First-principles data

formula  space group  case  experiment  functional  remark  result
WF₆ adsorbed on hydroxylated hexagonal La₂O₃(0001) with 10.0 OH per nm²  -  molecularly adsorbed at 0.83 per nm²  -  r2SCAN+rVV10  not checked against measurements; partly dissociated, with a bond stretched by over 18%; one of several forms of this termination; the surface is metastable, as it has a lower form; a bond of the surface opens  E_slab+ads − E_slab − E_ads,free -3.71 eV
non-crystalline InGaZnO₄ formed by cooling at 270 kelvin per picosecond  -  O atom (bonded to 2 In and 2 Ga; 3.15 Å from the defect) at interstitial H (charge -1; as a hydroxyl; nearest metals Zn at 2.6 Å, In at 2.6 Å, In at 2.7 Å, Ga at 3.0 Å and In at 3.4 Å)  -  r²SCAN  not checked against measurements; a learned potential made the glass; metals trap two of the electrons, and in HSE06 such forms are almost never as stable as charge +1; without the cell's charged background, about 0.2 eV higher per unit of positive charge; with the core hole its sign may differ  O 1s binding energy shift without final-state effects, relative to the O average in the defect-free film 0.40 eV; initial-state O 1s core-level binding energy shift relative to the same atom in the defect-free structure -0.05 eV
amorphous indium gallium oxide with an atomic In:Ga ratio of 1:1  -  Ga atom (with a share of the trapped electrons; neighbours O at 1.86, 1.90, 2.01 and 2.18 Å; nearest metal In at 2.65 Å; 1.58 Å from the defect) at an O vacancy (charge 0; the missing O was bonded to 1 In and 3 Ga; nearest metals In at 1.5 Å, Ga at 1.6 Å, Ga at 2.7 Å, Ga at 2.7 Å and Ga at 3.1 Å)  -  HSE06 ΔSCF on r2SCAN geometries  not checked against measurements; a learned potential made the glass; includes a lasting rearrangement of the glass  ΔEB(Ga 2p) with respect to the pristine-film Ga average -0.34 eV
MnP-type IrSi  Pnma  -  formation enthalpy = -134 kJ/mol (298 K)  RPA@PBEsol//rev-vdW-DF2  not checked against measurements  heat of formation -0.67 eV/atom
monoclinic ZrO2  P21/c  Sn on Zr's site, neutral  -  HSE06  -  smallest eigenvalue of the on-site force-constant matrix of Sn 19.2 eV/Å²; intermediate principal value of the onsite force-constant tensor Φii of the tin atom 24.2 eV/Å²; largest eigenvalue of the on-site force-constant matrix of Sn 25.0 eV/Å²
a-In–Ga–Zn–O with cation ratio In:Ga:Zn = 3:1:2  -  O atom (bonded to 4 In; 3.84 Å from the defect) at interstitial H (charge -1; as H on metal; nearest metals Zn at 1.6 Å, Zn at 1.7 Å, Ga at 3.1 Å, In at 3.3 Å and In at 3.3 Å)  -  r²SCAN  not checked against measurements; a learned potential made the glass; usually not the lowest form at this charge; without the cell's charged background, about 0.2 eV higher per unit of positive charge; with the core hole its sign may differ  O 1s binding energy shift without final-state effects, relative to the O average in the defect-free film -0.02 eV; initial-state O 1s core-level binding energy shift relative to the same atom in the defect-free structure -0.04 eV
[Ga(C₂H₄NO₂)(H₂O)₄]2+ cation in aqueous media  -  octahedral, singlet, ligand bound by 1 O on N and 1 carbonyl O, protonated at amide N; ligand, in any protonation state: acetohydroxamate  -  ωB97M-V/SMD//B3LYP-D4 with no outer waters  -  E(HOMO) -9.546 eV; E(LUMO) (may correspond to a diffuse state) 0.237 eV; solvation free energy (continuum model) -937.5 kJ/mol; μ (center-of-mass origin) 11.14 D
C2 on the mixed aluminum/nickel-terminated NiAl (110) surface  -  -  -  r2SCAN+rVV10//rev-vdW-DF2  the same calculation in rev-vdW-DF2 missed its lab check  formation energy w.r.t. CH₄(g) + H₂(g) 3.95 eV
Fe on Ga's site with added H near the interface of amorphous SiO₂ on amorphous InGaZnO₄ (model 2)  -  distance from interface 1 into the amorphous InGaZnO₄: 4.1 Å  -  HISS  one site in one model; an unsure charge correction; not checked against measurements  H binding energy with EF at the valence band edge of a-InGaZnO₄ (free-atom reference, positive = bound) 6.25 eV
slab model of the monoclinic HfO₂ (-101) surface (P21/c, free-standing, 8 cation layers)  -  ε∥ = +3% (biaxial), no surface passivation  -  one-shot HSE06 on r2SCAN+rVV10 orbitals and geometries  not checked against measurements; the k-mesh can miss a band edge  electron affinity (EA) based on the bulk conduction band edge, averaged over the top and bottom surfaces 1.49 eV
the reaction O2* → 2 O* on Ru/Si-terminated CsCl-type RuSi(110) precovered with 13.4 O per nm²  -  0.97 nm² cell  -  harmonic transition-state theory on RPBE//rev-vdW-DF2  the layer has a lower arrangement that the search missed; the surface itself rearranges; the layer rearranges into a higher form than its reference, and a lower one may exist; may include a further rebuilding of the surface; the path may rise further; any barrier to entering the layer is left out; only an estimate, as no saddle converged  log10 of the probability of reaction per impinging gas molecule at 300 °C, provided the layer does not block it 0.0
Ni(111) with adsorbed CH₃NHCHC  -  -  -  RPBE//rev-vdW-DF2  the same calculation in rev-vdW-DF2 missed its lab check  ΔEf (vs. CH₄(g), NH₃(g), H₂(g)) 4.46 eV
quartz (O₂Si)  P3₂21, #154  oxygen-site fluorine adjacent to silicon-site magnesium, charge 0, spin 1/2, about C1 symmetry, nucleus: Si with 4 O at 1.59 to 1.67 Å, 1.67 Å from the atom with the most spin  -  HSE06  HSE06, which gave the structure, may spread the hole too far; the isotropic part lacks core polarization  ²⁹Si principal hyperfine coupling constant (smallest in magnitude) 31.4 MHz; middle principal silicon-29 HFC value by magnitude 33.4 MHz; silicon-29 hyperfine interaction along the principal axis of strongest coupling 34.3 MHz
Ir(SiH₃)(CO) + CO⁺ product channel in the gas-phase dissociation of Ir(SiH₃)(CO)₂⁺  -  -  -  ωB97M-V//ωB97X-D3(BJ)  not checked against measurements  ΔE of dissociation at 0 K 8.38 eV
bare Co(0001) slab  -  C atom (in C7H10Pt; bonded to 3 C and Pt) of reacted Pt(MeCp)Me3 (split into C7H10Pt (on Co) and 2 × CH3 (on Co)), surface concentration Γ = 1.19 nm⁻²  -  r2SCAN on r2SCAN+rVV10 geometries  other products may be lower  initial-state Bader charge of C (no core hole) -0.07 e; final-state Bader charge of C, including the core-hole charge -1.18 e; adsorbate's uptake of Bader electrons in response to core ionisation (overstates the charge transfer) 0.92
W(110) (clean surface)  -  tetrakis(dimethylamido)hafnium adsorbed on a full inhibitor layer of HCOOH (bound by HCOOH → CHO2* + ½ H2; 7.4 per nm²), simulation cell cross-section 1.48 nm²  -  r2SCAN+rVV10  -  minimum interatomic distance between Hf of the adsorbed molecule and O of the inhibitor layer 2.29 angstrom; precursor Hf height relative to the top of the undisturbed layer (highest heavy atom) 2.1 angstrom; net Bader charge of the adsorbed molecule 0.03 e